| compound | symmetry | theory | remark | maximum atomic magnetic moment μ_max [μ_B] | saturation magnetisation μ_0M_s [T] | absolute DOS spin polarization at EF [%] | energy of the lowest non-ferromagnetic order relative to the ferromagnetic state [meV per magnetic atom] |
|---|---|---|---|---|---|---|---|
| As2 La1 Rh2 | P4/nmm, #129 | r2SCAN meta-GGA | the magnetic order is undecided | 0.35 | 0.00 | 0.00 | -1 |
| MnFeGa | Pnma | r2SCAN meta-GGA | - | 3.38 | 1.69 | 27 | 96 |
| In4 Mg1 Sc3 | I4/mmm, #139 | r2SCAN meta-GGA | the magnetic order is undecided | 0.38 | 0.06 | 10 | 1 |
| Fe12 Ga1 Si3 | R-3m, #166 | r2SCAN meta-GGA | - | 2.66 | 1.755 | 45 | 60 |
| Ti5Te4 | I4/m | r2SCAN meta-GGA | - | 1.19 | 0.00 | 0.00 | -52 |
| Mg1 N2 Ta1 | P63/mmc, #194 | r2SCAN meta-GGA | the magnetic order is undecided | 0.25 | 0.20 | 61 | 0.0 |
| Ge1 Hf1 Mn1 | P-62m, #189 | r2SCAN meta-GGA | - | 3.35 | 0.66 | 2 | 84 |
| Mn1 Ni12 Sb3 | P4/mmm, #123 | r2SCAN meta-GGA | the magnetic order is undecided | 3.66 | 0.39 | 12 | 3 |